{"formula": "orthorhombic Sr₃Pd₄Si₄", "sg": "Immm", "xc": "DFT-r2SCAN", "Re εr at 633 nm wavelength": -7.0, "imaginary dielectric function ε2(633 nm)": 9.3}
{"formula": "Ca2NiZn", "sg": "P21/m", "xc": "DFT-r2SCAN", "Re εr at 633 nm wavelength": -6.1, "imaginary dielectric function ε2(633 nm)": 15}
{"formula": "orthorhombic Sr₃Pd₄P₄", "sg": "Pmmm", "xc": "DFT-r2SCAN", "Re εr at 633 nm wavelength": 0.57, "imaginary dielectric function ε2(633 nm)": 9.8}
{"formula": "Y2PtZn3", "sg": "Pmm2", "xc": "DFT-r2SCAN", "Re εr at 633 nm wavelength": -12, "imaginary dielectric function ε2(633 nm)": 14}
{"formula": "monoclinic Mg₈Pd₂Bi", "sg": "C2/m", "xc": "DFT-r2SCAN", "Re εr at 633 nm wavelength": -16, "imaginary dielectric function ε2(633 nm)": 21}
{"formula": "tetragonal Fe₃Ni", "sg": "P4/mmm", "xc": "DFT-r2SCAN", "Re εr at 633 nm wavelength": -3.7, "imaginary dielectric function ε2(633 nm)": 16}
{"formula": "tetragonal SrCoIrB₂", "sg": "I4̄m2", "xc": "DFT-r2SCAN", "Re εr at 633 nm wavelength": 3.6, "imaginary dielectric function ε2(633 nm)": 14}
{"formula": "orthorhombic BaMg₇Zn₅", "sg": "Imm2", "xc": "DFT-r2SCAN", "Re εr at 633 nm wavelength": -26, "imaginary dielectric function ε2(633 nm)": 23}